DFT results

[DFT-LDA] Cd5Zn2Te7 (cadmium zinc telluride) (R3m, No. 160): direction-averaged hole mass mh (harmonic mean) = 0.129 m₀
[DFT-LDA] C10H12O8 (P-1, No. 2) (remark: doubtful): direction-averaged hole mass mh (harmonic mean) = 5.490 m₀
[N12] YGeTaO6 (P312, No. 149) (remark: doubtful): direction-averaged hole mass mh (harmonic mean) = 2.264 m₀
[r2SCAN+D4] C4H11NO2 (P21/c), at 4.5 GPa: direction-averaged hole mass mh (harmonic mean) = 1.457 m₀